{"formula": "TaB2", "sg": "P6/mmm", "case": "In migration by the interstitial mechanism", "xc": "DFT-r2SCAN", "transition-state indium magnetic moment [Bohr magnetons]": 0, "saddle-point relaxation volume [Å³]": 35.2, "shortest In-B interatomic distance at the saddle point [angstrom]": 2.22, "shortest In-Ta interatomic distance at the saddle point [angstrom]": 2.58}